[r²SCAN] CsCdTlCl6 (P312), (11-20) surface, 6.8 Å film: surface energy per unit area = 0.14 J/m^2
[LDA] Ba5CaMg4(101) surface (P4/mmm), d_slab = 8.4 Å (remark: doubtful: it includes the strain energy of another functional's geometry): surface energy per unit area = 0.80 J/m^2